Task: estimate the r2SCAN+rVV10 result for the band of the symmetric B-H stretch of BH3 bonded to Si (one mode per cell) at the reacting site after the step B2H6(g) → BH3* + BH3(g) (at an adatom and the nearest rest atom (bare Si and bare Si)) on clean Si(111)-2×2 with adatoms (1.5 nm² cell) (remark: not checked against measurements; this method's intensities are noisy on Si and Ge, and weak ones by twofold or more; the product may have lower forms).
Answer: IR band intensity per simulation cell (electric field along the surface normal) 17 km/mol

Task: estimate the r2SCAN+rVV10 result for the band of the Si-C stretch of CH3 bonded to Si (mixed with the skeletal bend at Si bonded to C and three N; rock of CH3 bonded to Si; the lower in wavenumber of 2 such; one mode per cell) at the reacting site after the step N-H* + SiMe2(NMe2)2 → N-SiMe(NMe2)2* + CH4 on β-Si3N4(0001) surface terminated with 6.0 NH2 and 6.0 NH per nm² (1.5 nm² cell) (remark: not checked against measurements; the product may have lower forms).
Answer: IR band intensity per simulation cell (electric field along the surface normal) 4.5 km/mol

Task: estimate the GGA-PBEsol result for the band of the torsion of CH3 bonded to Si (one mode per cell) at the reacting site after the step O-H* + SiMe2(NMe2)2 → O-SiMe2(NMe2)* + HNMe2 on hydroxylated m-HfO2(-111) with 2.3 terminal and 2.3 bridging OH groups per nm² (1.3 nm² cell) (remark: not checked against measurements; the product may have lower forms; less sure, as it couples to atoms that were held; rough, from few k-points).
Answer: IIR per cell (in-plane, x + y) 11 km/mol

Q: What does rev-vdW-DF2 give for the band of the Si-O stretch of OH bonded to Si (mixed with the bend of OH bonded to Si; motion of the slab's own bonds; one mode per cell) on amorphous SiO2 with surface trimethylsilyloxy (2.1 nm⁻²) and OH (2.1 nm⁻²) species (1.5 nm² cell) (remark: not checked against measurements; one small patch, and a learned potential made the glass)?
A: The IR band intensity per simulation cell (electric field along the surface normal) is 1.8 km/mol.

Q: What does HSE06-D3(BJ) give for the band of the O-H stretch of hydrogen-bonded OH bonded to two Al (mixed with the O-H stretch of weakly hydrogen-bonded OH bonded to two Al; the highest in wavenumber of 3 such; one mode per cell) at the reacting site after the step O-H* + SiMe3Cl → O-SiMe3* + HCl on OH-terminated α-Al2O3(0001) with 15.3 bridging OH nm⁻² (1.4 nm² cell) (remark: not checked against measurements; the product may have lower forms)?
A: The IR band intensity per simulation cell (electric field along the surface normal) is 110 km/mol.